Simulation summary

Within DFT (r2SCAN), Zr8Fe2Zn (space group C2/m, monoclinic) is found to have an elastic constant (C44) of 39.0 GPa, an elastic constant (C55) of 24.2 GPa, an elastic constant (C66) of 41.7 GPa, an elastic constant (C15) of -2.1 GPa, an elastic constant (C25) of -6.9 GPa and an elastic constant (C35) of -3.8 GPa.
Ba4SnP (space group C2/c) was studied in DFT (r2SCAN), where its field gradient Vzz (Sn) equals 4.96 ×10²¹ V/m², its field gradient's asymmetry (Sn) equals 0.77, its field gradient Vzz (P) equals 1.57 ×10²¹ V/m² and its field gradient's asymmetry (P) equals 0.36.